We ran r2SCAN on monoclinic La₃Ir₂Zn₄ (space group C2/m, #12) and found that its absorption of a small sphere in water (400 to 700 nm) is 18 μm²/μm³ and its absorption of a small sphere in water (700 to 1350 nm) is 5.6 μm²/μm³.